Simulation summary

LiPbF3 (space group R3c) by G0W0@r2SCAN (with r2SCAN's spin-orbit coupling added) => calculated minimum direct gap minus fundamental gap from G0W0 with spin-orbit coupling 0.00 eV